{"compound": "BaCu2As4", "space_group": "I4/mmm", "method": "r2SCAN+rVV10", "shear modulus [GPa]": 16, "Young's modulus [GPa]": 44}
{"compound": "lead diselenide (PbSe2)", "space_group": "I4/mcm", "system": "(301) face", "method": "r2SCAN+rVV10", "surface energy [J/m2]": 0.5}